First-principles data

[r2SCAN+rVV10] CuCl(110) slab, top Cu atom (originally bonded to 3 Cl) carrying 1 NMe2 (the surface has 1 Cl fewer), 1.60 nm² supercell (remark: the whole slab distorted, so it may not be the real surface): Bader charge of the Cu atom = 0.58 e, total net charge on the ligands (Bader) = -0.41 e, outward displacement Δz of the copper atom = 0.65 Å, length of the shortest bond between Cu and a surface atom = 2.13 Å, number of remaining Cu–surface bonds = 1
[r2SCAN+rVV10] CuBr(110), top Cu atom (originally bonded to 3 Br) carrying 2 PMe3, 1.78 nm² cell (remark: a state may be metastable; the whole slab distorted, so it may not be the real surface): Bader charge of the Cu atom = 0.35 e, total net charge on the ligands (Bader) = 0.41 e, outward displacement Δz of the copper atom = 2.52 Å, length of the shortest bond between Cu and a surface atom = 2.60 Å, number of remaining Cu–surface bonds = 2
[DFT-r2SCAN] InAl3P4 [P-43m], Cu on Al's site, an ordered alloy: net atomic charge of Cu from Bader analysis, defect charge state 0 = 0.40 e, net atomic charge of Cu from Bader analysis, defect charge state -2 = 0.29 e
[DFT-r2SCAN] monoclinic ZrO2, substitutional copper on the zirconium site (remark: this charge state isn't settled): net atomic charge of Cu from Bader analysis, defect charge state +3 = 1.33 e